Simulation summary

According to r2SCAN, Au$_4$In$_3$Sb (space group Pmm2, #25) has an electrons per atom (filled shells, Sb 5s) of 1.8, a band centre from the Fermi level (filled shells, Sb 5s) of -9.26 eV, an electrons per atom (filled shells, Sb 5p) of 3.3 and a band centre from the Fermi level (filled shells, Sb 5p) of -3.69 eV. At the r2SCAN level, Sc2V4Ge3C3 (space group C2/c) shows an electrons per atom (filled shells, Sc 3d) of 1.9, an electrons per atom (filled shells, V 3d) of 3.9, a band centre from the Fermi level (filled shells, V 3d) of -2.63 eV, an electrons per atom (filled shells, Ge 4s) of 1.4, a band centre from the Fermi level (filled shells, Ge 4s) of -8.96 eV and an electrons per atom (filled shells, Ge 4p) of 2.9. At the r2SCAN level, HoPd2Ge (space group Pnma) shows an electrons per atom (filled shells, Ge 4p) of 3.0 and a band centre from the Fermi level (filled shells, Ge 4p) of -3.60 eV. At the r2SCAN level, Ni$_3$V$_2$S$_8$ (space group Pbam, #55) shows an electrons per atom (filled shells, Ni 3d) of 8.6, a band centre from the valence band top (filled shells, Ni 3d) of -2.22 eV, an electrons per atom (filled shells, V 3d) of 3.8, a band centre from the valence band top (filled shells, V 3d) of -2.61 eV, an electrons per atom (filled shells, S 3p) of 4.4 and a band centre from the valence band top (filled shells, S 3p) of -3.45 eV. At the r2SCAN level, Ni$_4$CuGe (space group C2/m, #12) shows an electrons per atom (filled shells, Ge 4p) of 3.2 and a band centre from the Fermi level (filled shells, Ge 4p) of -4.92 eV. According to r2SCAN, Hf8C3N4 (space group C2/m) has an electrons per atom (filled shells, Hf 5d) of 2.6, a band centre from the Fermi level (filled shells, Hf 5d) of -4.01 eV, an electrons per atom (filled shells, C 2p) of 3.4, a band centre from the Fermi level (filled shells, C 2p) of -3.89 eV, an electrons per atom (filled shells, N 2p) of 4.1 and a band centre from the Fermi level (filled shells, N 2p) of -5.58 eV. According to r2SCAN, BaLa$_2$TeO$_7$ (space group P2$_1$/c, #14) has an electrons per atom (filled shells, Ba 5p) of 5.9, a band centre from the valence band top (filled shells, Ba 5p) of -10.64 eV, an electrons per atom (filled shells, La 5d) of 1.1, a band centre from the valence band top (filled shells, La 5d) of -2.11 eV, an electrons per atom (filled shells, La 4f) of 0.2 and a band centre from the valence band top (filled shells, La 4f) of -1.18 eV. At the r2SCAN+U+rVV10 level, Rb3Ti2Cl9 (space group Cmc21) shows an electrons per atom (filled shells, Rb 4p) of 6.0, a band centre from the valence band top (filled shells, Rb 4p) of -10.39 eV, an electrons per atom (filled shells, Ti 3d) of 2.4, an electrons per atom (filled shells, Cl 3p) of 5.5 and a band centre from the valence band top (filled shells, Cl 3p) of -3.28 eV.